First-principles data

When β-AlGaO3 [C2/m] (+1.2% biaxial strain parallel to (010)) is calculated with MACE-MPA-0+D3(BJ) (machine-learned potential), the strain energy per atom is 3.263 meV atom⁻¹ and the mean biaxial stress (tension positive) is 4.199 GPa.

When BeBr2 [Ibam] (-1.2% uniaxial strain along [001]) is calculated with PBE+D3(BJ), the strain energy per atom is 0.627 meV atom⁻¹ and the tension-positive uniaxial stress is -0.566 GPa.

When HfS6SnZr [P3m1] (+1.5% biaxial strain parallel to (0001)) is calculated with PBE+D3(BJ), the strain energy per atom is 4.655 meV atom⁻¹ and the mean biaxial stress (tension positive) is 2.290 GPa.

When CN2Ti3 [P-3m1] (strained +4.5% in shear between [0001] and [11-20]) is calculated with PET-OMAD-S (machine-learned potential), the strain energy per atom is 12.04 meV atom⁻¹ and the τ is 9.063 GPa.

When InN6Sc5 [Cmmm] (-1% biaxial strain parallel to (001)) is calculated with MACE-MPA-0 (machine-learned potential), the strain energy per atom is 3.085 meV atom⁻¹ and the mean biaxial stress (tension positive) is -4.345 GPa.

When AlGa3InSb5 [R3m] (+2% biaxial strain parallel to (0001), zero out-of-plane strain) is calculated with revTPSS, the strain energy per atom is 8.116 meV atom⁻¹ and the mean biaxial stress (tension positive) is 2.141 GPa.

When tetragonal STO [I4/mcm] (-3% biaxial strain parallel to (001), zero out-of-plane strain) is calculated with AM05+U, the strain energy per atom is 29.62 meV atom⁻¹ and the mean biaxial stress (tension positive) is -13.63 GPa.

When a sheet of AlGa5Se6 (-1.5% biaxial strain in its plane) is calculated with DFT (PBE), the strain energy per atom is 4.460 meV atom⁻¹ and the average in-plane stress (tensile positive) is -1.400 N/m.

When CoLi8O6 [P63cm] (uniaxial strain ε = -1% along [0001]) is calculated with CHGNet 0.3.0 (machine-learned potential), the strain energy per atom is 0.238 meV atom⁻¹ and the tension-positive uniaxial stress is -0.767 GPa.

We ran RPBE on strontium magnesium niobate (Sr3MgNb2O9) [P-3m1] (+1% strain along [11-20], no Poisson relaxation) (remark: doubtful: it includes the strain energy of another functional's geometry) and found that its strain energy per atom is -4.027 meV atom⁻¹.

We ran r2SCAN meta-GGA on indium monoselenide (InSe) [I4/mcm] (uniaxial strain ε = -3% along [001]) and found that its strain energy per atom is 5.415 meV atom⁻¹ and its tension-positive uniaxial stress is -2.019 GPa.

We ran PET-MAD-S 1.6 (machine-learned potential) on rhombohedral cesium germanium tribromide [R3m] (strained +1.5% in shear between [0001] and [11-20]) and found that its strain energy per atom is 0.248 meV atom⁻¹ and its τ is 0.136 GPa.

When C3Si2Sn [P3m1] (-3% biaxial strain parallel to (0001)) is calculated with revTPSS, the strain energy per atom is 31.52 meV atom⁻¹ and the mean biaxial stress (tension positive) is -14.13 GPa.

We ran CHGNet 0.3.0 (machine-learned potential) on spinel Cr2CuSe4 (uniaxial strain ε = +1.6% along [001]) and found that its strain energy per atom is 0.359 meV atom⁻¹ and its tension-positive uniaxial stress is 0.383 GPa.

When ZnTe [F-43m] (+1.5% biaxial strain in the (110) plane, other dimensions held) is calculated with DFT (PBEsol), the strain energy per atom is 4.532 meV atom⁻¹ and the mean biaxial stress (tension positive) is 1.677 GPa.

We ran DFT-LDA on AgCl2Na [P-3m1] (-1.5% biaxial strain parallel to (0001)) and found that its strain energy per atom is 1.020 meV atom⁻¹ and its mean biaxial stress (tension positive) is -0.508 GPa.

We ran rev-vdW-DF2 on HfSnSe2Te2 [Pm] (+2.4% biaxial strain in the (100) plane) (remark: doubtful) and found that its strain energy per atom is 7.505 meV atom⁻¹.

We ran DFT (PBEsol) on ordered Sn0.25Ge0.75Te [C2/m] (uniaxial strain ε = -2.4% along [100]) and found that its strain energy per atom is 3.209 meV atom⁻¹ and its tension-positive uniaxial stress is -1.471 GPa.

We ran MACE-MPA-0+D3(BJ) (machine-learned potential) on STeW [P-6m2] (uniaxial strain ε = +1.2% along [11-20]) and found that its strain energy per atom is 1.318 meV atom⁻¹ and its tension-positive uniaxial stress is 1.653 GPa.

When α-germanium monotelluride (+1.6% biaxial strain parallel to (11-20)) is calculated with PET-OMat-S (machine-learned potential), the strain energy per atom is 2.408 meV atom⁻¹ and the mean biaxial stress (tension positive) is 0.841 GPa.

When CaO4SrTi [I4mm] (-1% biaxial strain parallel to (001)) is calculated with SevenNet-0 (machine-learned potential), the strain energy per atom is 2.024 meV atom⁻¹ and the mean biaxial stress (tension positive) is -2.476 GPa.

We ran DFT (PBE) on In2MgO6Zn2 [R3m] (+1.6% biaxial strain parallel to (0001)) and found that its strain energy per atom is 5.258 meV atom⁻¹ and its mean biaxial stress (tension positive) is 3.818 GPa.

When tetragonal PTO [P4mm] (uniaxial strain ε = +1.6% along [001]) is calculated with PW91, the strain energy per atom is 0.290 meV atom⁻¹ and the tension-positive uniaxial stress is 0.485 GPa.

We ran rigid-ion Morse (force field) on Ba2O6TiZr [P4/mmm] (+2% strain along [001], no Poisson relaxation) and found that its strain energy per atom is 4.843 meV atom⁻¹ and its tension-positive uniaxial stress is 5.420 GPa.

We ran PET-OMat-S (machine-learned potential) on NbVO5 [Pmn21] (-3% uniaxial strain along [010]) and found that its strain energy per atom is 3.911 meV atom⁻¹ and its tension-positive uniaxial stress is -3.447 GPa.

When Cd2S3Zn [I-4m2] (-3% biaxial strain parallel to (001)) is calculated with PET-OMat-S (machine-learned potential), the strain energy per atom is 8.609 meV atom⁻¹ and the mean biaxial stress (tension positive) is -1.937 GPa.

We ran SevenNet-0 (machine-learned potential) on Al8Mo3 [C2/m] (uniaxial strain ε = -3% along [010]) (remark: doubtful: it relaxed to a cell whose proportions differ from the given one's by over 8%) and found that its strain energy per atom is 1.442 meV atom⁻¹ and its tension-positive uniaxial stress is -1.117 GPa.

We ran GFN1-xTB (tight binding) on rock salt titanium mononitride [Fm-3m] (+1.5% biaxial strain parallel to (001)) and found that its strain energy per atom is 5.587 meV atom⁻¹ and its mean biaxial stress (tension positive) is 5.313 GPa.

When AsGaInP [R3m] (uniaxial strain ε = +1.5% along [0001]) is calculated with GFN1-xTB (tight binding), the strain energy per atom is 1.647 meV atom⁻¹ and the tension-positive uniaxial stress is 1.443 GPa.

When CoNiPt [P3m1] (uniaxial strain ε = -0.75% along [11-20]) is calculated with EAM (force field), the strain energy per atom is 0.345 meV atom⁻¹ and the tension-positive uniaxial stress is -1.225 GPa.

We ran PET-OMAD-S (machine-learned potential) on C3Si3Ta5Ti [Cm] (-0.75% biaxial strain parallel to (001)) and found that its strain energy per atom is 1.820 meV atom⁻¹ and its mean biaxial stress (tension positive) is -2.718 GPa.

We ran EAM (force field) on CoCu2Ni [Pmm2] (+1.5% strain along [001], no Poisson relaxation) and found that its strain energy per atom is 1.831 meV atom⁻¹ and its tension-positive uniaxial stress is 3.278 GPa.